Q: What does GGA-PBEsol give for GaSb [R-3m]?
A: The unit-cell edge length a is 3.234 angstrom, the c-axis length is 15.18 angstrom, the density is 6.936 g/cm³, the ⟨d_NN⟩ is 3.145 angstrom and the minimum pair distance r_min around Ga sites is 3.145 angstrom.
In experiments on GaSb (cubic, F-43m), the density is 5.61 g/cm³.

Q: What does DFT-LDA give for a two-dimensional crystal of CdGeSe3?
A: The calculated E_g is 0.00 eV.

Q: What does GGA-PBEsol give for MnCoPdNi [Pmm2] (+2.25% (100) biaxial strain)?
A: The atomic volume is 12.6 Å³ per atom.

Task: estimate the MACE-MPA-0 (machine-learned potential) result for Ba2SrZr3O9 [Pmm2].
Answer: Hill shear modulus 78.68 GPa, E_Hill 199.9 GPa, Poisson's ratio (Hill) 0.271, isotropic aggregate V_P 6.644 km s⁻¹, shear sound speed (polycrystalline) 3.726 km s⁻¹ and Debye temperature from elastic constants 498.0 K